DFT results

compound & symmetry & system & method & remark & result & experiment \\
\hline
Pb2CdSn3S6 & C2/m, monoclinic & - & HSE06 & doubtful: it includes the strain energy of another functional's geometry & heat of formation -0.44 eV atom⁻¹ & - \\
S & C2/c, monoclinic & +3% shear strain between [010] and [001] & DD-RSH-CAM & - & calculated energy band gap 3.37 eV & unstrained S (Fddd): band gap 2.65 eV (direct) \\